DFT results

* monoclinic MoV2O8 (Cm): r2SCAN, of the electrons alone, at long wavelengths RI 2.349, n_max − n_min 0.641
* monoclinic ruthenium tetraphosphide (C2/c): r2SCAN, of the electrons alone, at long wavelengths RI 3.955, n_max − n_min 0.334